Simulation summary

r2SCAN+rVV10 predicts that copper aluminum disulfide (101) [I$\bar{4}$2d] covered by zirconium(10$\bar{1}$1) [P6$_3$/mmc] has a shortest distance across the interface of 2.52 Å and an interfacial dipole energy of -0.517 eV.